First-principles data

* C2H5 on Pt(111): rev-vdW-DF2 shortest C-Pt distance (adsorbate C, surface Pt) 2.09 Å, d_max(C-H) within the adsorbate 1.11 Å, d_C–C of the adsorbed species 1.51 Å